Calculated properties

crystal, symmetry, system, method, reaction energy for hydrolysis to H2Se [eV per H₂O]
BaB2Se6, Cmce, anion: Se, r2SCAN+rVV10, -1.20